transition state for gas-phase abstraction from GaF3 by atomic hydrogen to give GaF2 and HF, reaction path with spin multiplicity 2; ωB97X-D3(BJ); imaginary frequency magnitude 848 1/cm; Ga–H bond length (additional bond between the reactants) 1.78 angstrom; Mayer bond order of the additional Ga–H bond between the two reactants 0.54; sum of Hirshfeld atomic charges Σq over the fragment from reactant 1 -0.09 e; α minus β electron population on the first reactant's atoms 0.70
the transition state of the gas-phase ligand exchange Ru(EtCp)2 + AlH3 → RuH(EtCp) + AlH2(EtCp), singlet path, step 1 of 2; ωB97X-D3(BJ); imaginary frequency magnitude 400 1/cm; Ru–Al bond length (additional bond between the reactants) 2.90 angstrom; Mayer bond order of the additional Ru–Al bond between the two reactants 0.24; sum of Hirshfeld atomic charges Σq over the fragment from reactant 1 0.29 e
gas-phase TS for protolytic formation of HfClF3 from HfF4 and HCl with release of HF, singlet PES; ωB97X-D3(BJ); imaginary frequency magnitude 434 1/cm; sum of Hirshfeld atomic charges Σq over the fragment from reactant 1 -0.04 e
transition state of the gas-phase ligand exchange Ru(CH3)Cp(CO)2 + BH3 → RuHCp(CO)2 + BH2CH3, singlet PES; ωB97X-D3(BJ); imaginary frequency magnitude 242 1/cm; Ru–B bond length (additional bond between the reactants) 2.73 angstrom; Mayer bond order of the additional Ru–B bond between the two reactants 0.15; sum of Hirshfeld atomic charges Σq over the fragment from reactant 1 0.47 e
transition state of the gas-phase oxygen transfer MoO2Cl2 + CO → MoOCl2 + CO2, singlet PES; ωB97X-D3(BJ); imaginary frequency magnitude 578 1/cm; Mo–C bond length (additional bond between the reactants) 2.07 angstrom; Mayer bond order of the additional Mo–C bond between the two reactants 0.67; sum of Hirshfeld atomic charges Σq over the fragment from reactant 1 -0.02 e
transition state of the gas-phase reaction RuCp2 + Si(OH)4 → Ru(OSi(OH)3)Cp + CpH, singlet path; second reactant: a molecular model of a silanol, in a model with no Si-H; surface modeled: silica; ωB97X-D3(BJ); imaginary frequency magnitude 1244 1/cm; sum of Hirshfeld atomic charges Σq over the fragment from reactant 1 0.23 e
transition state for formation of Al(SiCl3)(CH3)Cl and CH4 from Al(CH3)2Cl and SiHCl3 by homogeneous vapor-phase silylation, singlet PES; ωB97X-D3(BJ); imaginary frequency magnitude 1357 1/cm; Al–H bond length (additional bond between the reactants) 1.66 angstrom; Mayer bond order of the additional Al–H bond between the two reactants 0.29; sum of Hirshfeld atomic charges Σq over the fragment from reactant 1 0.04 e
transition state of the gas-phase reaction Hf(CH3O)3Cp + Si(NH2)4 → Hf(CH3O)3(NH2) + Si(NH2)3(cyclo[CHCHCHCHCH]), singlet path, step 2 of 2; second reactant: a molecular model of an amino group; surface modeled: silicon nitride; ωB97X-D3(BJ) (remark: another of the model's groups binds in the highest saddle, which may lie too low); imaginary frequency magnitude 71 1/cm; Hf–N bond length (additional bond between the reactants) 2.39 angstrom; Mayer bond order of the additional Hf–N bond between the two reactants 0.38; sum of Hirshfeld atomic charges Σq over the fragment from reactant 1 -0.04 e